First-principles data

| Formula | Symmetry | Functional | Remark | Result |
|---|---|---|---|---|
| monoclinic titanium vanadium oxide TiV3O8 | Cc, monoclinic | r²SCAN+U and HSE06 | signs depend on the cell's orientation | piezoelectric modulus e31 -0.21 C/m2; piezoelectric modulus e32 -0.10 C/m2; piezoelectric modulus e33 -0.31 C/m2; piezoelectric modulus e35 -0.01 C/m2 |
| triclinic cerium hafnium oxide CeHf7O16 | P1, triclinic | DFT-r2SCAN | signs depend on the cell's orientation | piezoelectric modulus e11 -0.14 C/m2; piezoelectric modulus e12 -1.56 C/m2; piezoelectric modulus e13 -0.92 C/m2; piezoelectric modulus e14 0.03 C/m2; piezoelectric modulus e15 0.28 C/m2; piezoelectric modulus e16 -0.07 C/m2 |
| PdCrSnO6 | P42nm | r²SCAN and PBEsol+U | signs depend on the cell's orientation | piezoelectric modulus e15 -0.56 C/m2; piezoelectric modulus e31 -0.10 C/m2; piezoelectric modulus e33 0.11 C/m2 |
| rhombohedral ordered Mg0.2Cd0.8Se | R3m, rhombohedral | r²SCAN+rVV10 and r²SCAN | signs depend on the cell's orientation | piezoelectric modulus e15 0.12 C/m2; piezoelectric modulus e22 0.18 C/m2; piezoelectric modulus e31 0.13 C/m2; piezoelectric modulus e33 -0.27 C/m2 |
| Ca3Al3TaSi2O14 | P321 | DFT-r2SCAN | signs depend on the cell's orientation | piezoelectric modulus e11 -0.31 C/m2; piezoelectric modulus e14 0.44 C/m2 |
| orthorhombic strontium calcium phosphide Sr2CaP4 | Fdd2, orthorhombic | r²SCAN+rVV10 and r²SCAN | signs depend on the cell's orientation | piezoelectric modulus e15 0.11 C/m2; piezoelectric modulus e24 0.07 C/m2; piezoelectric modulus e31 0.09 C/m2; piezoelectric modulus e32 0.09 C/m2; piezoelectric modulus e33 -0.04 C/m2 |
| triclinic KHC4O4Cl2 | P1, triclinic | DFT-r2SCAN | signs depend on the cell's orientation | piezoelectric modulus e11 0.04 C/m2; piezoelectric modulus e12 0.01 C/m2; piezoelectric modulus e13 0.01 C/m2; piezoelectric modulus e14 0.00 C/m2; piezoelectric modulus e15 -0.11 C/m2; piezoelectric modulus e16 0.00 C/m2 |
| Mg3Co2O7 | Cmc21 | r²SCAN+U and HSE06 | signs depend on the cell's orientation | piezoelectric modulus e15 0.16 C/m2; piezoelectric modulus e24 0.09 C/m2; piezoelectric modulus e31 -0.30 C/m2; piezoelectric modulus e32 -0.11 C/m2; piezoelectric modulus e33 0.58 C/m2 |
| monoclinic Ag2CdSiSeS3 | Cm, monoclinic | DFT-r2SCAN | signs depend on the cell's orientation | piezoelectric modulus e11 0.01 C/m2; piezoelectric modulus e12 0.08 C/m2; piezoelectric modulus e13 0.05 C/m2; piezoelectric modulus e15 0.31 C/m2; piezoelectric modulus e24 -0.30 C/m2; piezoelectric modulus e26 0.00 C/m2 |
| LaHfO2N | I212121 | DFT-r2SCAN | signs depend on the cell's orientation | piezoelectric modulus e14 -0.19 C/m2; piezoelectric modulus e25 -0.35 C/m2; piezoelectric modulus e36 -0.83 C/m2 |
| monoclinic cadmium zinc oxide CdZn2O3 | Cc, monoclinic | DFT-r2SCAN | signs depend on the cell's orientation | piezoelectric modulus e31 -0.50 C/m2; piezoelectric modulus e32 -0.55 C/m2; piezoelectric modulus e33 1.11 C/m2; piezoelectric modulus e35 0.04 C/m2 |
| triclinic CaCo3(CO3)4 | P1, triclinic | r²SCAN+U and HSE06 | signs depend on the cell's orientation | piezoelectric modulus e31 0.01 C/m2; piezoelectric modulus e32 -0.09 C/m2; piezoelectric modulus e33 -0.14 C/m2; piezoelectric modulus e34 0.20 C/m2; piezoelectric modulus e35 -0.13 C/m2; piezoelectric modulus e36 -0.03 C/m2 |
| orthorhombic zinc vanadium nitride Zn2VN3 | Cmc21, orthorhombic | DFT-r2SCAN | signs depend on the cell's orientation | piezoelectric modulus e15 -0.15 C/m2; piezoelectric modulus e24 -0.15 C/m2; piezoelectric modulus e31 -0.38 C/m2; piezoelectric modulus e32 -0.46 C/m2; piezoelectric modulus e33 0.51 C/m2 |
| tetragonal NiCoTeO6 | P42nm, tetragonal | PBEsol+U | signs depend on the cell's orientation | piezoelectric modulus e15 0.14 C/m2; piezoelectric modulus e31 -0.04 C/m2; piezoelectric modulus e33 -0.04 C/m2 |
| tetragonal silver indium selenide AgIn5Se8 | P-42m, tetragonal | r²SCAN+rVV10 and r²SCAN | signs depend on the cell's orientation | piezoelectric modulus e14 -0.24 C/m2; piezoelectric modulus e36 -0.29 C/m2 |
| orthorhombic Sr5(BO3)3Br | C2221, orthorhombic | DFT-r2SCAN | signs depend on the cell's orientation | piezoelectric modulus e14 0.03 C/m2; piezoelectric modulus e25 0.81 C/m2; piezoelectric modulus e36 -0.11 C/m2 |
| orthorhombic SrWON2 | Pca21, orthorhombic | DFT-r2SCAN | signs depend on the cell's orientation | piezoelectric modulus e15 -1.19 C/m2; piezoelectric modulus e24 -0.70 C/m2; piezoelectric modulus e31 -0.95 C/m2; piezoelectric modulus e32 -1.26 C/m2; piezoelectric modulus e33 -4.11 C/m2 |
| Ta2Co2AlSb | I-42d | DFT-r2SCAN | signs depend on the cell's orientation | piezoelectric modulus e14 0.68 C/m2; piezoelectric modulus e36 0.67 C/m2 |
| CaZn3F8 | Cm | DFT-r2SCAN | signs depend on the cell's orientation | piezoelectric modulus e31 0.32 C/m2; piezoelectric modulus e32 -0.02 C/m2; piezoelectric modulus e33 0.77 C/m2; piezoelectric modulus e35 -0.25 C/m2 |
| triclinic SbSeS5 | P1, triclinic | r²SCAN+rVV10 and r²SCAN | signs depend on the cell's orientation | piezoelectric modulus e11 0.29 C/m2; piezoelectric modulus e12 0.11 C/m2; piezoelectric modulus e13 0.06 C/m2; piezoelectric modulus e14 -0.04 C/m2; piezoelectric modulus e15 -0.05 C/m2; piezoelectric modulus e16 0.00 C/m2 |
| rhombohedral AgSiP | R3m, rhombohedral | DFT-r2SCAN | signs depend on the cell's orientation | piezoelectric modulus e15 -0.08 C/m2; piezoelectric modulus e22 0.07 C/m2; piezoelectric modulus e31 -0.03 C/m2; piezoelectric modulus e33 0.25 C/m2 |
| InAl2F9 | P321 | DFT-r2SCAN | signs depend on the cell's orientation | piezoelectric modulus e11 0.33 C/m2; piezoelectric modulus e14 -0.28 C/m2 |
| gamma-eucryptite (LiAlSiO4) | - | DFT-r2SCAN | signs depend on the cell's orientation | piezoelectric modulus e31 -0.18 C/m2; piezoelectric modulus e32 -0.11 C/m2; piezoelectric modulus e33 0.09 C/m2; piezoelectric modulus e35 0.00 C/m2 |
| monoclinic magnesium aluminum oxide Mg7Al22O40 | Cm, monoclinic | DFT-r2SCAN | signs depend on the cell's orientation | piezoelectric modulus e11 -0.08 C/m2; piezoelectric modulus e12 0.05 C/m2; piezoelectric modulus e13 -0.07 C/m2; piezoelectric modulus e15 -0.02 C/m2; piezoelectric modulus e24 0.01 C/m2; piezoelectric modulus e26 0.06 C/m2 |
| triclinic SrAg2SiSe3S | P1, triclinic | r²SCAN+rVV10 and r²SCAN | signs depend on the cell's orientation | piezoelectric modulus e31 0.03 C/m2; piezoelectric modulus e32 -0.08 C/m2; piezoelectric modulus e33 0.01 C/m2; piezoelectric modulus e34 0.01 C/m2; piezoelectric modulus e35 0.12 C/m2; piezoelectric modulus e36 0.10 C/m2 |
| monoclinic mercury cadmium telluride HgCd2Te3 | Cc, monoclinic | r²SCAN+rVV10 and r²SCAN | signs depend on the cell's orientation | piezoelectric modulus e11 0.07 C/m2; piezoelectric modulus e12 -0.07 C/m2; piezoelectric modulus e13 0.00 C/m2; piezoelectric modulus e15 0.05 C/m2; piezoelectric modulus e24 0.06 C/m2; piezoelectric modulus e26 -0.07 C/m2 |
| sodalite-type Li4Be3(PO4)3Br | - | DFT-r2SCAN | signs depend on the cell's orientation | piezoelectric modulus e14 0.11 C/m2 |
| trigonal SrTaAsO6 | P312, trigonal | DFT-r2SCAN | signs depend on the cell's orientation | piezoelectric modulus e14 -0.16 C/m2; piezoelectric modulus e22 0.22 C/m2 |
| rhombohedral aluminum chromium sulfide Al3CrS6 | R3, rhombohedral | r²SCAN and HSE06 | signs depend on the cell's orientation | piezoelectric modulus e11 -0.05 C/m2; piezoelectric modulus e14 -0.04 C/m2; piezoelectric modulus e15 0.11 C/m2; piezoelectric modulus e22 -0.01 C/m2; piezoelectric modulus e31 0.04 C/m2; piezoelectric modulus e33 -0.10 C/m2 |
| LiBaAs | P-6m2 | r²SCAN+rVV10 and r²SCAN | signs depend on the cell's orientation | piezoelectric modulus e22 -0.30 C/m2 |
| trigonal C7H3N2NaO6 | P3121, trigonal | r²SCAN+rVV10 and r²SCAN | signs depend on the cell's orientation | piezoelectric modulus e11 0.02 C/m2; piezoelectric modulus e14 0.04 C/m2 |
| CuSCN | P63mc | DFT-r2SCAN | signs depend on the cell's orientation | piezoelectric modulus e15 0.02 C/m2; piezoelectric modulus e31 -0.04 C/m2; piezoelectric modulus e33 -0.06 C/m2 |